At the r2SCAN level, C54 titanium digermanide (Fddd) shows a superconducting Tc (mu* = 0.10) of 0.11 K and a superconducting Tc (mu* = 0.16) of 0.00 K.